* BNbO4 (I-4), on the lattice of BVO4: hybrid DFT (HSE06) (remark: without LO-TO splitting) highest Γ-point phonon frequency 1086 1/cm
* NiZnF$_4$ (I$\bar{4}$): DFT (PBEsol) (remark: without LO-TO splitting) highest Γ-point phonon frequency 532 1/cm
* HgAl$_2$SeTe$_3$ (P1): PET-OMat-S (machine-learned potential) (remark: without LO-TO splitting) highest Γ-point phonon frequency 336 1/cm
* Sr$_3$Mg$_2$Cu$_2$As$_4$ (P$\bar{3}$m1): DFT (r2SCAN) (remark: without LO-TO splitting) highest Γ-point phonon frequency 290 1/cm